Formula & Symmetry & Case & Method & Remark & Formation energy E$_f$ [eV] \\
\hline
tetragonal Mg$_2$ZrPt$_3$ & P4/mmm & neutral vacancy on the Pt sublattice (next to 8 Mg and 4 Pt), 24-atom host supercell, chemical potentials taken from the elemental phases & DFT-PBEsol & - & 1.70 \\
La6YS8 & I4/mmm & neutral Y interstitial, 30-atom cell, from the pure elements & r2SCAN+SOC & doubtful: it includes the strain energy of another functional's geometry & -1.04 \\